First-principles data

Q: What does optB88-vdW on rev-vdW-DF2 geometries give for an ordered monolayer of the phosphonic acid C10H6F17O3P (R-PO(OH)2 → RPO3* + H2, R = 1H,1H,2H,2H-perfluorodecyl) on bare (111)-oriented rhodium surface (2.68 molecules per nm², 1 per cell) (remark: not checked against measurements)?
A: The reaction energy per molecule (from the uncoated surface and the gas, negative if favourable) is -1.99 eV.

Task: estimate the BEEF-vdW on rev-vdW-DF2 geometries result for an ordered monolayer of the carboxylic acid C12H24O2 (R-COOH → RCOO* + H*, R = undecyl, H* on a surface anion) on clean AlN(10-10) surface (4.32 molecules per nm², 2 per cell) (remark: not checked against measurements).
Answer: reaction energy per molecule (from the uncoated surface and the gas, negative if favourable) -4.60 eV

Task: estimate the optB88-vdW on rev-vdW-DF2 geometries result for an ordered monolayer of the amine C18H39N (R-NH2 → RNH2*, R = octadecyl) on bare (111)-oriented iridium surface (3.93 molecules per nm², 1 per cell) (remark: not checked against measurements; a thicker slab probably binds a little more strongly).
Answer: reaction energy per molecule (from the uncoated surface and the gas, negative if favourable) -3.27 eV

Task: estimate the optB88-vdW on rev-vdW-DF2 geometries result for an ordered monolayer of the phosphonic acid C18H39O3P (R-PO(OH)2 → RPO3H* + H*, R = octadecyl, H* on a surface anion) on adsorbate-free rutile-type GeO2(110) (3.74 molecules per nm², 2 per cell) (remark: not checked against measurements; sensitive to the slab's thickness; protons moved, so the layer isn't quite the equation's product).
Answer: reaction energy per molecule (from the uncoated surface and the gas, negative if favourable) -4.77 eV

Q: What does optB88-vdW on rev-vdW-DF2 geometries give for an ordered monolayer of the phosphonic acid C11H25O3P (R-PO(OH)2 → RPO3H* + ½ H2, R = undecyl) on bare Au(111) (3.92 molecules per nm², 2 per cell) (remark: not checked against measurements; without the herringbone reconstruction)?
A: The reaction energy per molecule (from the uncoated surface and the gas, negative if favourable) is -1.69 eV.

Task: estimate the BEEF-vdW on rev-vdW-DF2 geometries result for an ordered monolayer of the thiol C6H6S (R-SH → RS* + ½ H2, R = phenyl) on clean RuAl(110) surface (3.99 molecules per nm², 2 per cell) (remark: not checked against measurements; r2SCAN+rVV10's magnetism here may be an artefact; a ring has leant over, and binds through its carbons).
Answer: reaction energy per molecule (from the uncoated surface and the gas, negative if favourable) -1.64 eV

Task: estimate the BEEF-vdW on rev-vdW-DF2 geometries result for an ordered monolayer of the phosphonic acid C6H6F9O3P (R-PO(OH)2 → RPO3H* + ½ H2, R = 1H,1H,2H,2H-perfluorohexyl) on bare (100)-oriented copper surface (2.25 molecules per nm², 1 per cell) (remark: not checked against measurements).
Answer: reaction energy per molecule (from the uncoated surface and the gas, negative if favourable) -1.48 eV and work function of the uncoated surface 4.73 eV

Q: What does rev-vdW-DF2 give for an ordered monolayer of the phosphonic acid C7H9O3P (R-PO(OH)2 → RPO3H* + ½ H2, R = benzyl) on bare (110)-oriented tungsten surface (4.72 molecules per nm², 2 per cell) (remark: not checked against measurements)?
A: The reaction energy per molecule (from the uncoated surface and the gas, negative if favourable) is -3.00 eV, the reaction energy per area (from the uncoated surface and the gas, negative if favourable) is -14.2 eV/nm² and the work function of the uncoated surface is 5.07 eV.

Q: What does optB88-vdW on rev-vdW-DF2 geometries give for an ordered monolayer of the alcohol C18H38O (R-OH → RO* + H*, R = octadecyl, H* on a surface anion) on adsorbate-free rutile-type TiO2(110) (5.23 molecules per nm², 2 per cell) (remark: not checked against measurements; sensitive to the slab's thickness; not every molecule is bonded to the surface; protons moved, so the layer isn't quite the equation's product)?
A: The reaction energy per molecule (from the uncoated surface and the gas, negative if favourable) is -2.97 eV.

Task: estimate the optB88-vdW on rev-vdW-DF2 geometries result for an ordered monolayer of the alkyne C10H18 (R-C≡CH → RCC* + ½ H2, R = octyl) on bare (110)-oriented tantalum surface (4.35 molecules per nm², 1 per cell) (remark: not checked against measurements).
Answer: reaction energy per molecule (from the uncoated surface and the gas, negative if favourable) -4.66 eV

Q: What does rev-vdW-DF2 give for an ordered monolayer of the thiol C6H6S (R-SH → RS* + ½ H2, R = phenyl) on bare (111)-oriented palladium surface (3.81 molecules per nm², 2 per cell) (remark: not checked against measurements; r2SCAN+rVV10's magnetism here may be an artefact)?
A: The reaction energy per molecule (from the uncoated surface and the gas, negative if favourable) is -1.88 eV, the reaction energy per area (from the uncoated surface and the gas, negative if favourable) is -7.2 eV/nm² and the work function of the uncoated surface is 5.56 eV.

Task: estimate the rev-vdW-DF2 result for an ordered monolayer of the thiol C12H10S (R-SH → RS* + H*, R = biphenyl-4-yl, H* on a surface anion) on adsorbate-free wurtzite-structure ZnO(10-10) (2.39 molecules per nm², 2 per cell) (remark: not checked against measurements).
Answer: reaction energy per molecule (from the uncoated surface and the gas, negative if favourable) -2.59 eV and reaction energy per area (from the uncoated surface and the gas, negative if favourable) -6.2 eV/nm²